First-principles data

compound; space group; method; remark; result; experimental value
monoclinic cesium chromium trichloride; #15; r²SCAN+U+rVV10 and HSE06; -; "high-frequency dielectric constant ε_∞ 2.96; ε_ion 3.43; refr. index 1.72; optical anisotropy Δn 0.075; sub-bandgap reflectance 0.070; clamped-ion polarisability 12.9 Å³ per formula unit"; -
tetragonal Se₂Sr; #140; r²SCAN and r²SCAN+rVV10; -; "high-frequency dielectric constant ε_∞ 6.16; ε_ion 3.91; refr. index 2.48; optical anisotropy Δn 0.448; sub-bandgap reflectance 0.181; clamped-ion polarisability 12.4 Å³ per formula unit"; -
K3Mn2F7; I4/mmm; r²SCAN+U and HSE06; -; "high-frequency dielectric constant ε_∞ 2.07; ε_ion 8.29; refr. index 1.44; optical anisotropy Δn 0.006; sub-bandgap reflectance 0.032; clamped-ion polarisability 11.9 Å³ per formula unit"; -
tetragonal AsCsMn; #129; HSE06; -; "high-frequency dielectric constant ε_∞ 7.07; refr. index 2.66; optical anisotropy Δn 0.405; sub-bandgap reflectance 0.206; clamped-ion polarisability 13.5 Å³ per formula unit"; -
trigonal zinc sulphide; #156; HSE06; -; "high-frequency dielectric constant ε_∞ 5.13; refr. index 2.26; optical anisotropy Δn 0.010; sub-bandgap reflectance 0.150; clamped-ion polarisability 5.42 Å³ per formula unit"; "ZnS (cubic, F-43m): electronic permittivity = 5.13; ZnS (phase not stated): refractive index = 2.356 (Ag-activated); ZnS (wurtzite, P63mc): size of the birefringence = 0.004 (single crystal, at 1400 nm)"
Cs2CdP2O7; Pnma; r2SCAN; -; "high-frequency dielectric constant ε_∞ 2.48; ε_ion 4.00; refr. index 1.57; optical anisotropy Δn 0.024; sub-bandgap reflectance 0.050; clamped-ion polarisability 17.9 Å³ per formula unit"; -
CaSi2O5; P-1; HSE06; -; "high-frequency dielectric constant ε_∞ 2.97; refr. index 1.72; optical anisotropy Δn 0.041; sub-bandgap reflectance 0.070; clamped-ion polarisability 7.80 Å³ per formula unit"; -
Zn2TiON2; Cmc21; HSE06; -; "high-frequency dielectric constant ε_∞ 5.34; refr. index 2.31; optical anisotropy Δn 0.263; sub-bandgap reflectance 0.157; clamped-ion polarisability 10.3 Å³ per formula unit"; -
monoclinic Co₂NbO₉Sr₃; #5; r²SCAN+U and HSE06; -; "high-frequency dielectric constant ε_∞ 8.26; ε_ion 52.8; refr. index 2.87; optical anisotropy Δn 1.149; sub-bandgap reflectance 0.234; clamped-ion polarisability 30.7 Å³ per formula unit"; -
tetragonal La₂SrTe₄; #122; HSE06; -; "high-frequency dielectric constant ε_∞ 8.99; refr. index 3.00; optical anisotropy Δn 0.022; sub-bandgap reflectance 0.250; clamped-ion polarisability 40.1 Å³ per formula unit"; -
monoclinic O₈Ti₃Zn₂; #12; r2SCAN; -; "high-frequency dielectric constant ε_∞ 5.14; ε_ion 55.7; refr. index 2.27; optical anisotropy Δn 0.397; sub-bandgap reflectance 0.150; clamped-ion polarisability 20.0 Å³ per formula unit"; -
monoclinic neodymium phosphate; #14; r2SCAN; -; "high-frequency dielectric constant ε_∞ 3.31; ε_ion 7.49; refr. index 1.82; optical anisotropy Δn 0.069; sub-bandgap reflectance 0.084; clamped-ion polarisability 7.65 Å³ per formula unit"; refractive index = 1.793 (monazite, at 589 nm, least principal value, natural mineral)
BaMgO2; P4/nmm; r2SCAN; -; "high-frequency dielectric constant ε_∞ 3.69; ε_ion 15.7; refr. index 1.92; optical anisotropy Δn 0.050; sub-bandgap reflectance 0.100; clamped-ion polarisability 6.82 Å³ per formula unit"; -
FeSiP3O11; R-3c; HSE06; -; "high-frequency dielectric constant ε_∞ 2.72; refr. index 1.65; optical anisotropy Δn 0.008; sub-bandgap reflectance 0.060; clamped-ion polarisability 17.1 Å³ per formula unit"; -
orthorhombic cesium bromodiiodide; #62; r²SCAN and r²SCAN+rVV10; -; "high-frequency dielectric constant ε_∞ 4.10; ε_ion 3.07; refr. index 2.02; optical anisotropy Δn 0.578; sub-bandgap reflectance 0.115; clamped-ion polarisability 20.6 Å³ per formula unit"; -
orthorhombic lutetium scandate; #62; HSE06; -; "high-frequency dielectric constant ε_∞ 4.09; refr. index 2.02; optical anisotropy Δn 0.047; sub-bandgap reflectance 0.114; clamped-ion polarisability 7.21 Å³ per formula unit"; -
tetragonal Na₄Se₄Sn; #114; HSE06; -; "high-frequency dielectric constant ε_∞ 4.38; refr. index 2.09; optical anisotropy Δn 0.025; sub-bandgap reflectance 0.125; clamped-ion polarisability 30.1 Å³ per formula unit"; -
K3GeSe3; C2/m; HSE06; -; "high-frequency dielectric constant ε_∞ 4.02; refr. index 2.01; optical anisotropy Δn 0.031; sub-bandgap reflectance 0.112; clamped-ion polarisability 25.8 Å³ per formula unit"; -
PbFCl-type barium chloride fluoride; -; r2SCAN; -; "high-frequency dielectric constant ε_∞ 2.81; ε_ion 5.49; refr. index 1.68; optical anisotropy Δn 0.012; sub-bandgap reflectance 0.064; clamped-ion polarisability 6.32 Å³ per formula unit"; refractive index = 1.64 (tetragonal, single value)
leningradite Cl₂Cu₃O₈PbV₂; -; r²SCAN and HSE06; -; "high-frequency dielectric constant ε_∞ 4.41; ε_ion 10.8; refr. index 2.10; optical anisotropy Δn 0.131; sub-bandgap reflectance 0.126; clamped-ion polarisability 29.3 Å³ per formula unit"; refractive index = 2.29 (leningradite, single crystal, at 589 nm, middle principal value)
Bi2O2(SO3); P1; HSE06; -; "high-frequency dielectric constant ε_∞ 4.82; refr. index 2.20; optical anisotropy Δn 0.145; sub-bandgap reflectance 0.140; clamped-ion polarisability 15.5 Å³ per formula unit"; -
orthorhombic Cs₂MnSe₂; #72; HSE06; -; "high-frequency dielectric constant ε_∞ 3.95; refr. index 1.99; optical anisotropy Δn 0.160; sub-bandgap reflectance 0.109; clamped-ion polarisability 21.1 Å³ per formula unit"; -
tetragonal AgF₁₁Sb₂; #140; r2SCAN; has imaginary modes; "high-frequency dielectric constant ε_∞ 2.21; ε_ion 3.55; refr. index 1.49; optical anisotropy Δn 0.023; sub-bandgap reflectance 0.038; clamped-ion polarisability 15.0 Å³ per formula unit"; -
trigonal AgP₂S₆Y; #163; HSE06; -; "high-frequency dielectric constant ε_∞ 5.22; refr. index 2.28; optical anisotropy Δn 0.363; sub-bandgap reflectance 0.153; clamped-ion polarisability 31.3 Å³ per formula unit"; -